DFT results

DFT-r2SCAN gives the (010) surface of orthorhombic Bi2GeRh3 in Cmc2_1, orthorhombic (slab thickness = 10.1 Å) (remark: doubtful: the cell, or its vacuum, may be too small for this result) a surface energy per unit area of 0.9 J m⁻².
DFT-PBEsol predicts that a Zn atom occupying an In lattice site (site 2 of 2) in rhombohedral Cl6CsIn2Y in R3, rhombohedral (sublattice concentration 1/6) has a total spin moment per cell of 1 Bohr magnetons and a highest spin magnetic moment among all atomic sites of 0.351 Bohr magnetons.